Calculated properties

r2SCAN+rVV10 run on Cs2CaSe2 (Ibam) finished: formation enthalpy = -1.67 eV per atom
r2SCAN+rVV10 run on Hg5Pb (Pmmn) finished: formation enthalpy = 0.01 eV per atom